First-principles data

a Si dangling bond back-bonded to three C atoms near the SiO<sub>2</sub>/4H-SiC(11-20) interface (d = 0.8 Å into 4H-SiC from interface 1) was studied in HSE06 (remark: one site in one model; this method failed its lab check), where its E(+1/0) − E<sub>V</sub> in terms of the 4H-SiC valence band edge equals 1.57 eV and its E(0/-1) − E<sub>V</sub> in terms of the 4H-SiC valence band edge equals 2.82 eV.